First-principles data

Mo(acac)3 adsorbed on Mo(110) precovered with 14.3 Al per nm², 1.75 nm² cell, acac: acetylacetonate by r²SCAN+rVV10//rev-vdW-DF2 (remark: the same calculation in rev-vdW-DF2 missed its lab check on clean surfaces) → ΔE_ads (negative for stable adsorption) -0.64 eV